Crystal	Symmetry	Theory	Result
C₂₀H₁₃IO₂S	P1̄, no. 2	r²SCAN+rVV10	m*_h (18° off [11̄1]) 5.2 m_0; hole effective mass at 23° from the normal to the ac plane 12 m_0; m*_h (9° off [101̄]) 36 m_0
SrCu(HF₂)F₄	P1̄, no. 2	DFT-r2SCAN	formation energy from the elements -2.50 eV/atom